Simulation summary

PBEsol ΔSCF on HSE06 geometries predicts that a Ge atom (bonded to 3 Si at 2.39 to 2.47 Å; 2.0 Å from the defect's centre; 6.6 Å into the Si0.75Ge0.25 from the interface) at a Ge vacancy (charge -1; spin moment 1 μB; 7.7 Å into the Si0.75Ge0.25 from the interface) in a stack of film of SiO₂ on (001) Si₀.₇₅Ge₀.₂₅ fully strained to Si (remark: atoms' shifts narrowly missed their lab check; one small model of the interface; the alloy is an ordered stand-in; the mean of any spin-split line) has a core-level Ge 2p binding-energy shift (relative to the same atom without the defect) of -0.71 eV.
PBEsol ΔSCF on r2SCAN geometries predicts that the F-vacancy pair (Fᵢ–V_Ge) in diamond-cubic Ge (at the measured lattice, charge -3, atom: Ge with 4 Ge at 2.47 to 3.07 Å and 1 F at 2.67 Å, 2.0 Å from the defect) (remark: such values missed their lab check; one k-point can split like atoms by about 0.3 eV) has a core-level Ge 2p binding-energy shift (relative to the perfect crystal) of -1.13 eV.
r2SCAN ΔSCF on HSE06 geometries gives a Ge atom (bonded to 1 O at 1.80 Å and 2 Ge at 2.59 to 2.62 Å; 0.0 Å from the defect's centre; 0.3 Å into the Ge from the interface) at a Ge dangling bond (backed by two Ge and one O) (charge -1; 0.3 Å into the Ge from the interface) in a stack of (001)Ge/GeO₂ structure (remark: atoms' shifts narrowly missed their lab check; one small model of the interface) a core-level Ge 2p binding-energy shift (relative to the same atom without the defect) of -1.03 eV.
r2SCAN ΔSCF predicts that Ge on Si's site next to P on Si's site in 4H-SiC (space group P63mc) (4H polytype, charge +1, on the Si site with 4 C at 1.89 to 1.90 Å and the Si site with 4 C at 1.88 to 1.89 Å, atom: Ge with 4 C at 1.95 to 1.99 Å, part of the defect) (remark: such values missed their lab check) has a core-level Ge 2p binding-energy shift (relative to Ge on Si's site at charge 0) of 0.46 eV, an initial-state part of the Ge 2p shift (relative to Ge on Si's site at charge 0) of 0.46 eV and a final-state (screening) part of the Ge 2p shift (relative to Ge on Si's site at charge 0) of 0.00 eV.
r2SCAN ΔSCF gives the Mg-Ge pair (Mg_Ga–Ge_Ga) in wurtzite GaN (charge 0, atom: Ge with 4 N at 1.84 to 1.90 Å, part of the defect) (remark: such values missed their lab check) a core-level Ge 2p binding-energy shift (relative to Ge on Ga's site at charge +1) of -0.49 eV, an initial-state part of the Ge 2p shift (relative to Ge on Ga's site at charge +1) of -0.50 eV and a final-state (screening) part of the Ge 2p shift (relative to Ge on Ga's site at charge +1) of 0.01 eV.
r2SCAN ΔSCF predicts that Cu on Si's site in zinc-blende SiGe (space group F-43m) (an ordered alloy, charge -3, atom: Ge with 1 Cu at 2.29 Å and 3 Si at 2.39 Å, 2.3 Å from the defect) (remark: such values missed their lab check; one k-point can split like atoms by about 0.3 eV) has a core-level Ge 2p binding-energy shift (relative to the perfect crystal) of -1.57 eV, an initial-state part of the Ge 2p shift (relative to the perfect crystal) of -1.55 eV and a final-state (screening) part of the Ge 2p shift (relative to the perfect crystal) of -0.02 eV.
PBEsol ΔSCF on r2SCAN geometries gives the La-Ge pair (La_Al–Ge_Al) in sapphire (Al₂O₃) (charge +1, atom: Ge with 6 O at 1.88 to 1.93 Å, part of the defect) (remark: such values missed their lab check) a core-level Ge 2p binding-energy shift (relative to Ge on Al's site at charge +1) of -0.29 eV.
r2SCAN ΔSCF gives the Ge-Ge pair (Ge_Zr–Ge_Zr) in baddeleyite (ZrO₂) (charge -2, atom: Ge with 3 O at 1.93 to 2.03 Å, part of the defect) (remark: such values missed their lab check) a core-level Ge 2p binding-energy shift (relative to Ge on Zr's site at charge 0) of -2.08 eV, an initial-state part of the Ge 2p shift (relative to Ge on Zr's site at charge 0) of -2.08 eV and a final-state (screening) part of the Ge 2p shift (relative to Ge on Zr's site at charge 0) of 0.00 eV.
r2SCAN ΔSCF predicts that substitutional Ge on the Zn site (Ge_Zn) in zinc blende ZnSe (space group F4̄3m) (charge +2, atom: Ge with 4 Se at 2.41 Å, part of the defect) (remark: such values missed their lab check; less sure, as charge may have moved towards the hole) has a core-level Ge 2p binding-energy shift (relative to Ge on Zn's site at charge 0) of 2.15 eV and a final-state (screening) part of the Ge 2p shift (relative to Ge on Zn's site at charge 0) of -0.23 eV.
HSE06 ΔSCF gives a Ge atom (bonded to 1 F at 1.72 Å, 1 O at 1.85 Å and 2 Ge at 2.46 to 2.50 Å; bonded to the added F; 0.6 Å into the Ge from the interface) at a Ge dangling bond (backed by two Ge and one O) with added F (charge 0; 0.2 Å into the amorphous HfO2 from the interface) in a stack of (001)Ge/HfO₂ structure (remark: atoms' shifts narrowly missed their lab check; one small model of the interface) a core-level Ge 2p binding-energy shift (relative to the mean line inside the Ge without the defect) of 1.38 eV.